W3N8 (Cmmm) was studied in DFT (PBE), where its volume equals 12 Å³/atom. Within DFT (r2SCAN), BaHfTi2O7 (Imma) (under 4 GPa pressure) is found to have a volume of 12 Å³/atom.